[r2SCAN+U] AgCoTeO6 in Cc: shortest Co–O distance = 1.81 angstrom, shortest Te–O distance = 1.93 angstrom, shortest Ag–O distance = 2.16 angstrom
[DFT (r2SCAN)] Rb2Mn3S4 in Ibam: Néel transition temperature = 252 K, magnetic transition temperature (MFA) = 1150 K, Weiss temperature θW = -1760 K